When 193Ir Mössbauer spectroscopy of Sc4MgIr2Ga in R-3m is calculated with DFT-r2SCAN, the Ir quadrupole splitting is -0.18 mm/s, the zz component of the Ir electric-field-gradient tensor in its principal axis system is -1.15 ×10²¹ V/m² and the asymmetry parameter of the electric field gradient at Ir is 0.00.
When the 197Au Mössbauer spectrum of Ni7Au2 in P-31m is calculated with DFT-r2SCAN, the Au quadrupole splitting is 0.86 mm/s, the zz component of the Au electric-field-gradient tensor in its principal axis system is 8.12 ×10²¹ V/m² and the asymmetry parameter of the electric field gradient at Au is 0.00.
We ran DFT-r2SCAN on 197Au Mössbauer spectroscopy of ScZrAu in Pnma and found that its Au quadrupole splitting is 1.11 mm/s, its zz component of the Au electric-field-gradient tensor in its principal axis system is 9.30 ×10²¹ V/m² and its asymmetry parameter of the electric field gradient at Au is 0.89.
When 197Au Mössbauer spectroscopy of BaSrAu in P3m1 is calculated with r2SCAN+rVV10, the Au quadrupole splitting is 0.23 mm/s, the zz component of the Au electric-field-gradient tensor in its principal axis system is 2.17 ×10²¹ V/m² and the asymmetry parameter of the electric field gradient at Au is 0.00.
When 197Au Mössbauer spectroscopy of Y3Au2Al7 in Cmmm is calculated with DFT-r2SCAN, the Au quadrupole splitting is 0.34 mm/s, the zz component of the Au electric-field-gradient tensor in its principal axis system is 2.95 ×10²¹ V/m² and the asymmetry parameter of the electric field gradient at Au is 0.67.
When the 197Au Mössbauer spectrum of Li2Mg2IrAuIn2 in P-4m2 is calculated with DFT-r2SCAN, the Au quadrupole splitting is 0.14 mm/s, the zz component of the Au electric-field-gradient tensor in its principal axis system is 1.31 ×10²¹ V/m² and the asymmetry parameter of the electric field gradient at Au is 0.00.
When the 197Au Mössbauer spectrum of TiAuIn in P63/mmc is calculated with DFT-r2SCAN, the Au quadrupole splitting is -1.17 mm/s, the zz component of the Au electric-field-gradient tensor in its principal axis system is -11.1 ×10²¹ V/m² and the asymmetry parameter of the electric field gradient at Au is 0.00.
When 197Au Mössbauer spectroscopy of BaCaAu in Pbca is calculated with DFT-r2SCAN, the Au quadrupole splitting is 0.92 mm/s, the zz component of the Au electric-field-gradient tensor in its principal axis system is 7.78 ×10²¹ V/m² and the asymmetry parameter of the electric field gradient at Au is 0.84.
We ran DFT-r2SCAN on 197Au Mössbauer spectroscopy of LaAu3Sc4O12 in Im-3 and found that its Au quadrupole splitting is 0.98 mm/s, its zz component of the Au electric-field-gradient tensor in its principal axis system is 8.01 ×10²¹ V/m² and its asymmetry parameter of the electric field gradient at Au is 0.99.
We ran DFT-r2SCAN on the 197Au Mössbauer spectrum of Ca2AuGa3 in Fmmm and found that its Au quadrupole splitting is 4.35 mm/s, its zz component of the Au electric-field-gradient tensor in its principal axis system is 41.0 ×10²¹ V/m² and its asymmetry parameter of the electric field gradient at Au is 0.05.
We ran r2SCAN+rVV10 on 197Au Mössbauer spectroscopy of AuS2Br2 in P-1 and found that its Au quadrupole splitting is -1.01 mm/s, its zz component of the Au electric-field-gradient tensor in its principal axis system is -9.09 ×10²¹ V/m² and its asymmetry parameter of the electric field gradient at Au is 0.53.
When 193Ir Mössbauer spectroscopy of Zr2IrAl in P2_1/m is calculated with DFT-r2SCAN, the Ir quadrupole splitting is 2.91 mm/s, the zz component of the Ir electric-field-gradient tensor in its principal axis system is 18.7 ×10²¹ V/m² and the asymmetry parameter of the electric field gradient at Ir is 0.24.
We ran DFT-r2SCAN on the 197Au Mössbauer spectrum of ScPd3Au2 in Cmmm and found that its Au quadrupole splitting is -1.27 mm/s, its zz component of the Au electric-field-gradient tensor in its principal axis system is -11.6 ×10²¹ V/m² and its asymmetry parameter of the electric field gradient at Au is 0.40.
When 193Ir Mössbauer spectroscopy of SrNi3Ir2 in Cmcm is calculated with DFT-r2SCAN, the Ir quadrupole splitting is -1.99 mm/s, the zz component of the Ir electric-field-gradient tensor in its principal axis system is -12.1 ×10²¹ V/m² and the asymmetry parameter of the electric field gradient at Ir is 0.64.
When 197Au Mössbauer spectroscopy of AuIn2S3Cl in R-3m is calculated with DFT-r2SCAN, the Au quadrupole splitting is 4.32 mm/s, the zz component of the Au electric-field-gradient tensor in its principal axis system is 40.7 ×10²¹ V/m² and the asymmetry parameter of the electric field gradient at Au is 0.00.
We ran DFT-r2SCAN on 193Ir Mössbauer spectroscopy of TiTa5Ir2 in P-4m2 and found that its Ir quadrupole splitting is 0.64 mm/s, its zz component of the Ir electric-field-gradient tensor in its principal axis system is 3.75 ×10²¹ V/m² and its asymmetry parameter of the electric field gradient at Ir is 0.83.
We ran r2SCAN+rVV10 on 197Au Mössbauer spectroscopy of AuTeCl7 in P-1 and found that its Au quadrupole splitting is -0.60 mm/s, its zz component of the Au electric-field-gradient tensor in its principal axis system is -5.24 ×10²¹ V/m² and its asymmetry parameter of the electric field gradient at Au is 0.67.
When 197Au Mössbauer spectroscopy of Ba3AuAl4 in Pmmn is calculated with DFT-r2SCAN, the Au quadrupole splitting is -4.29 mm/s, the zz component of the Au electric-field-gradient tensor in its principal axis system is -38.5 ×10²¹ V/m² and the asymmetry parameter of the electric field gradient at Au is 0.57.
We ran DFT-r2SCAN on 193Ir Mössbauer spectroscopy of Y4IrSn3 in Pmm2 and found that its Ir quadrupole splitting is 2.10 mm/s, its zz component of the Ir electric-field-gradient tensor in its principal axis system is 13.3 ×10²¹ V/m² and its asymmetry parameter of the electric field gradient at Ir is 0.36.
When the 197Au Mössbauer spectrum of SrAu2Zn4 in P42/mnm is calculated with DFT-r2SCAN, the Au quadrupole splitting is 3.34 mm/s, the zz component of the Au electric-field-gradient tensor in its principal axis system is 31.5 ×10²¹ V/m² and the asymmetry parameter of the electric field gradient at Au is 0.06.
When the 193Ir Mössbauer spectrum of Fe6IrSi in P4/mmm is calculated with DFT-r2SCAN, the Ir quadrupole splitting is -0.53 mm/s, the zz component of the Ir electric-field-gradient tensor in its principal axis system is -3.41 ×10²¹ V/m² and the asymmetry parameter of the electric field gradient at Ir is 0.00.
We ran DFT-r2SCAN on the 197Au Mössbauer spectrum of Ti5AuGa2 in I4/mcm and found that its Au quadrupole splitting is 0.71 mm/s, its zz component of the Au electric-field-gradient tensor in its principal axis system is 6.59 ×10²¹ V/m² and its asymmetry parameter of the electric field gradient at Au is 0.37.
When 197Au Mössbauer spectroscopy of V4NiAuC2 in P-6m2 is calculated with DFT-r2SCAN, the Au quadrupole splitting is -1.80 mm/s, the zz component of the Au electric-field-gradient tensor in its principal axis system is -17.0 ×10²¹ V/m² and the asymmetry parameter of the electric field gradient at Au is 0.00.
When 197Au Mössbauer spectroscopy of Cu14AuGa in Amm2 is calculated with DFT-r2SCAN, the Au quadrupole splitting is -0.93 mm/s, the zz component of the Au electric-field-gradient tensor in its principal axis system is -8.21 ×10²¹ V/m² and the asymmetry parameter of the electric field gradient at Au is 0.67.
We ran DFT-r2SCAN on 197Au Mössbauer spectroscopy of Sr5AuIn4 in P4/mmm and found that its Au quadrupole splitting is -0.51 mm/s, its zz component of the Au electric-field-gradient tensor in its principal axis system is -4.80 ×10²¹ V/m² and its asymmetry parameter of the electric field gradient at Au is 0.00.
We ran DFT-r2SCAN on 197Au Mössbauer spectroscopy of Pd3Cu6Au in P2_1/m and found that its Au quadrupole splitting is 0.35 mm/s, its zz component of the Au electric-field-gradient tensor in its principal axis system is 3.31 ×10²¹ V/m² and its asymmetry parameter of the electric field gradient at Au is 0.20.
When the 197Au Mössbauer spectrum of Ag6Au2Al in C2/m is calculated with DFT-r2SCAN, the Au quadrupole splitting is -0.36 mm/s, the zz component of the Au electric-field-gradient tensor in its principal axis system is -3.42 ×10²¹ V/m² and the asymmetry parameter of the electric field gradient at Au is 0.13.
We ran DFT-r2SCAN on the 197Au Mössbauer spectrum of Y2RhAuC in P4/mmm and found that its Au quadrupole splitting is -0.74 mm/s, its zz component of the Au electric-field-gradient tensor in its principal axis system is -7.00 ×10²¹ V/m² and its asymmetry parameter of the electric field gradient at Au is 0.00.
When 197Au Mössbauer spectroscopy of Mg2Rh5AuB2 in P4/mbm is calculated with DFT-r2SCAN, the Au quadrupole splitting is -0.62 mm/s, the zz component of the Au electric-field-gradient tensor in its principal axis system is -5.86 ×10²¹ V/m² and the asymmetry parameter of the electric field gradient at Au is 0.00.
We ran DFT-r2SCAN on 197Au Mössbauer spectroscopy of CaAg4Au4 in I4/mmm and found that its Au quadrupole splitting is 0.79 mm/s, its zz component of the Au electric-field-gradient tensor in its principal axis system is 6.93 ×10²¹ V/m² and its asymmetry parameter of the electric field gradient at Au is 0.71.
We ran DFT-r2SCAN on the 197Au Mössbauer spectrum of Ca2RhAuN in P4/mmm and found that its Au quadrupole splitting is -0.30 mm/s, its zz component of the Au electric-field-gradient tensor in its principal axis system is -2.82 ×10²¹ V/m² and its asymmetry parameter of the electric field gradient at Au is 0.00.
When 197Au Mössbauer spectroscopy of Cu2AuF6 in C2/c is calculated with DFT-r2SCAN, the Au quadrupole splitting is -1.44 mm/s, the zz component of the Au electric-field-gradient tensor in its principal axis system is -13.6 ×10²¹ V/m² and the asymmetry parameter of the electric field gradient at Au is 0.12.